Simulation summary

## tetragonal Y2Co3NiAs4 (P-4m2, #115)
r2SCAN + SOC results
orbital moment of Y for c-axis magnetisation: -0.003 μ_B
orbital moment per Y atom (M ∥ a): -0.003 μ_B

## Fe2Pd6Sb (Fmmm)
r2SCAN + SOC results
orbital magnetic moment of iron with spins along the b axis: 0.061 μ_B
orbital moment per Fe atom (M ∥ a): 0.048 μ_B

## monoclinic PbTcCl6 (C2/m, #12)
r2SCAN + SOC results
orbital magnetic moment of technetium with spins along the b axis: -0.021 μ_B
mL(Tc) with the spin axis along [1 0 0.61]: -0.022 μ_B

## cubic Li6MnBr8 (Fm-3m, #225)
r2SCAN + SOC results
orbital moment of Mn for c-axis magnetisation: 0.013 μ_B
orbital moment per Mn atom (M ∥ a): 0.013 μ_B

## TlAgMnCl4 (P21/m)
r2SCAN + SOC results
orbital moment per Mn atom (M ∥ a): 0.005 μ_B
orbital magnetic moment of manganese with spins along the b axis: 0.006 μ_B

## orthorhombic MnRh2 (Pnma, #62)
r2SCAN + SOC results
orbital moment per Mn atom (M ∥ a): 0.026 μ_B
orbital moment of Mn for c-axis magnetisation: 0.021 μ_B

## cubic CoRuZnSn (F-43m, #216)
r2SCAN + SOC results
Sn orbital moment for magnetization along [1 −1 1]: -0.002 μ_B
Sn orbital moment for magnetization along [110]: 0.002 μ_B

## ZrFeCoSn (F-43m)
r2SCAN + SOC results
orbital moment of Fe for c-axis magnetisation: 0.041 μ_B
orbital moment per Fe atom (M ∥ a): 0.046 μ_B

## CrFeCo2 (P4/mmm)
r2SCAN + SOC results
orbital moment of Fe for c-axis magnetisation: 0.046 μ_B
orbital moment per Fe atom (M ∥ a): 0.051 μ_B

## orthorhombic Ni5Pd2 (Ibam, #72)
r2SCAN + SOC results
orbital magnetic moment of palladium with spins along the b axis: 0.027 μ_B

## tetragonal V2FeCo9 (P4/mmm, #123)
r2SCAN + SOC results
orbital moment of Fe for c-axis magnetisation: 0.054 μ_B
orbital moment per Fe atom (M ∥ a): 0.053 μ_B

## rhombohedral NiPd2Pt2 (R-3m, #166)
r2SCAN + SOC results
orbital moment of Ni for c-axis magnetisation: 0.044 μ_B
orbital moment of Pd for c-axis magnetisation: 0.041 μ_B
orbital moment of Pt for c-axis magnetisation: 0.053 μ_B
orbital moment per Ni atom (M ∥ a): 0.000 μ_B
orbital moment per Pd atom (M ∥ a): 0.027 μ_B
orbital moment per Pt atom (M ∥ a): 0.085 μ_B

## tetragonal Ti2CrNiRh2Al2 (P-4m2, #115)
r2SCAN + SOC results
orbital moment of Cr for c-axis magnetisation: 0.007 μ_B
orbital moment per Cr atom (M ∥ a): 0.007 μ_B

## monoclinic CrSnF4 (C2/c, #15)
r2SCAN + SOC results
mL(Cr) with the spin axis along [1 0 0.53]: -0.029 μ_B

## monoclinic La2CoGeN (P21/m, #11)
r2SCAN + SOC results
mL(Co) with the spin axis along [1 0 0.42]: 0.103 μ_B
mL(Ge) with the spin axis along [1 0 0.42]: -0.002 μ_B
mL(Co) with the spin axis along [−0.37 0 1]: 0.093 μ_B
mL(Ge) with the spin axis along [−0.37 0 1]: 0.004 μ_B

## C14 Laves phase TiFe2 (P63/mmc)
r2SCAN + SOC results
orbital moment of Ti for c-axis magnetisation: -0.016 μ_B
orbital moment per Ti atom (M ∥ a): -0.017 μ_B